Computed values

| Crystal | Case | Method | Remark | Core-level Rh 3d5/2 binding energy (from the Fermi level, calibrated to one measured line) [eV] | Core-level Rh 3d5/2 binding-energy shift (relative to the substrate's own line) [eV] | Initial-state part of the Rh 3d5/2 shift (relative to the substrate's own line) [eV] | Final-state (screening) part of the Rh 3d5/2 shift (relative to the substrate's own line) [eV] |
|---|---|---|---|---|---|---|---|
| bare Rh(111) slab | surface Rh atom (bonded to 9 Rh, and to C and W of the adsorbate; 0.2 Å above the adsorbate-free surface's top heavy atom; one of 2 alike) beside reacted W(CO)6 (split into C4O4W (on Rh) and 2 × CO (on Rh)), surface concentration Γ = 1.01 nm⁻² | r2SCAN ΔSCF on r2SCAN+rVV10 geometries | its lab check passed, but had no case like this; other products may be lower | 306.97 | -0.25 | -0.40 | 0.15 |